DFT results

r2SCAN meta-GGA run on Al6C5NTi12 in No. 162 finished: density of states within about 0.4 eV of the Fermi level = 0.379 states/eV per atom, energy of mixing from Ti2AlN and Ti2AlC in the P63/mmc structure = -5.764 meV/atom
DFT (PBEsol) run on PtZn3 in No. 139 finished: density of states within about 0.4 eV of the Fermi level = 0.226 states/eV per atom
vdW-DF3-opt2 run on BaLaGeSn in Amm2 finished: density of states within about 0.4 eV of the Fermi level = 0.791 states/eV per atom
LAK run on C2HfTa in No. 166 finished: density of states within about 0.4 eV of the Fermi level = 0.247 states/eV per atom
HSE06 hybrid DFT run on CoPd7 in No. 225 finished: density of states within about 0.4 eV of the Fermi level = 0.482 states/eV per atom, spin polarisation near the Fermi level = -64.05 %, largest spin moment on one atom = 2.591 μB
HSE06 hybrid DFT run on FeHfNiSi2 in No. 119, Zn incorporated on the Si sublattice (ZnSi), sublattice concentration 1/10 finished: density of states within about 0.4 eV of the Fermi level = 0.286 states/eV per atom
DFT (PBEsol) run on TaV2Si6 in C222, W substituting for Ta, 1 in 4 finished: density of states within about 0.4 eV of the Fermi level = 0.414 states/eV per atom
DFT-LDA run on Hf6Ir5Rh in No. 2, neutral Ir on the Hf site (IrHf) (site 1 of 3), supercell of 24 atoms finished: density of states within about 0.4 eV of the Fermi level = 0.521 states/eV per atom
HISS run on Fe5Co7 in P3m1 (remark: doubtful: the cells may be in different spin or electronic states, so their differences needn't come from the stated change) finished: density of states within about 0.4 eV of the Fermi level = 0.329 states/eV per atom, spin polarisation near the Fermi level = -39.75 %
DFT (PBEsol) run on GdNiZn in No. 157, Al incorporated on the Ni sublattice (AlNi) (9-fold site), sublattice concentration 1/9 finished: density of states within about 0.4 eV of the Fermi level = 0.740 states/eV per atom, spin polarisation near the Fermi level = -3.09 %, net spin moment of the cell = 64.43 μB, largest spin moment on one atom = 6.994 μB
r2SCAN meta-GGA run on MgZrPdCu in F-43m, neutral Pd-on-Mg antisite, 32-atom cell finished: density of states within about 0.4 eV of the Fermi level = 0.653 states/eV per atom
DFT-LDA run on La4Sb2Sn in No. 122, Ge incorporated on the Sn sublattice (GeSn), sublattice concentration 1/4 finished: density of states within about 0.4 eV of the Fermi level = 0.833 states/eV per atom
SOGGA run on Co3Cu3S8 in R-3m, neutral Cu-on-Co antisite, 28-atom cell finished: density of states within about 0.4 eV of the Fermi level = 0.660 states/eV per atom
DFT (PBEsol) run on MgN3Zr2 in No. 62, Zn incorporated on the Mg sublattice (ZnMg), sublattice concentration 1/8 finished: density of states within about 0.4 eV of the Fermi level = 0.168 states/eV per atom
SCAN run on L10 CoPt in P4/mmm, In substituting for Pt, 25% In finished: density of states within about 0.4 eV of the Fermi level = 0.605 states/eV per atom, spin polarisation near the Fermi level = -53.51 %, net spin moment of the cell = 8.588 μB, largest spin moment on one atom = 2.089 μB
DFT (PBEsol) run on TiVWSi6 in P2, neutral W vacancy, 36-atom cell finished: density of states within about 0.4 eV of the Fermi level = 0.361 states/eV per atom
AM05 run on AlMo2V3 in No. 123 finished: density of states within about 0.4 eV of the Fermi level = 0.864 states/eV per atom
DFT (PBEsol) run on FeMnNi4Pt2 in No. 12, Zn incorporated on the Fe sublattice (ZnFe), sublattice concentration 1/4 (remark: doubtful: it relaxed to a cell whose proportions differ from the given one's by over 8%) finished: density of states within about 0.4 eV of the Fermi level = 1.302 states/eV per atom, spin polarisation near the Fermi level = -24.28 %, net spin moment of the cell = 32.19 μB, largest spin moment on one atom = 3.227 μB
DFT-LDA run on Al4IrNi2Pt in No. 8, Pd incorporated on the Ni sublattice (PdNi) (next to 8 Al, 4 Ir, 1 Ni and 1 Pt), sublattice concentration 1/8 finished: density of states within about 0.4 eV of the Fermi level = 0.427 states/eV per atom
v2-sregTM run on AlCo4Ti3 in No. 123, Pb incorporated on the Al sublattice (PbAl), sublattice concentration 1/4 finished: density of states within about 0.4 eV of the Fermi level = 0.496 states/eV per atom, spin polarisation near the Fermi level = 76.14 %, net spin moment of the cell = 12.85 μB, largest spin moment on one atom = 1.040 μB
DFT-LDA run on CoRuSi3V in No. 160, Pt incorporated on the Ru sublattice (Pt_Ru), sublattice concentration 1/4 finished: density of states within about 0.4 eV of the Fermi level = 0.630 states/eV per atom
HSE06 hybrid DFT run on ordered Ta0.5Nb0.5W3 in No. 47 finished: density of states within about 0.4 eV of the Fermi level = 0.343 states/eV per atom
SG4 run on Al4NiPtRu2 in No. 166 finished: density of states within about 0.4 eV of the Fermi level = 0.386 states/eV per atom
mBEEF run on BaLaSi2 in P21/m, Hf substituting for Ba, 1 in 8 finished: density of states within about 0.4 eV of the Fermi level = 0.625 states/eV per atom
r2SCAN meta-GGA run on HfN3Ti2 in No. 2, neutral N monovacancy (VN) (site 2 of 4), supercell of 24 atoms finished: density of states within about 0.4 eV of the Fermi level = 0.393 states/eV per atom
DFT (PBEsol) run on Co3Zn2Ge2 in R-3m finished: density of states within about 0.4 eV of the Fermi level = 0.700 states/eV per atom
optB88-vdW run on IrRh7 in No. 225, Ni incorporated on the Ir sublattice (NiIr), sublattice concentration 1/4 finished: density of states within about 0.4 eV of the Fermi level = 1.327 states/eV per atom
optB88-vdW run on BaZn5 in No. 63 finished: density of states within about 0.4 eV of the Fermi level = 0.398 states/eV per atom
r2SCAN+SOC run on RbCu4Se3 in P4/mmm finished: density of states within about 0.4 eV of the Fermi level = 0.495 states/eV per atom
rev-vdW-DF2 run on Al7Cu in No. 225, neutral Al monovacancy (VAl) (next to 10 Al and 2 Cu), supercell of 64 atoms finished: density of states within about 0.4 eV of the Fermi level = 0.379 states/eV per atom
r2SCAN+D3(BJ) run on As2Ba5 in No. 15, Sr incorporated on the Ba sublattice (SrBa) (4-fold site), doped with 10% strontium finished: density of states within about 0.4 eV of the Fermi level = 0.825 states/eV per atom
r2SCAN meta-GGA run on δ′-NNb in No. 194, F incorporated on the N sublattice (FN), sublattice concentration 1/18 finished: density of states within about 0.4 eV of the Fermi level = 0.207 states/eV per atom